DFT results

r2SCAN+rVV10 predicts that KScIn2Cl6 (R-3) has a single-crystal elastic constant C15 of 0.7 GPa.

r2SCAN gives LuMoO4Cl (P-1) a single-crystal elastic constant C24 of -2.4 GPa, a single-crystal elastic constant C25 of 3.4 GPa, a single-crystal elastic constant C26 of -17.1 GPa, a single-crystal elastic constant C34 of -4.8 GPa, a single-crystal elastic constant C35 of 1.9 GPa and a single-crystal elastic constant C36 of 12.9 GPa.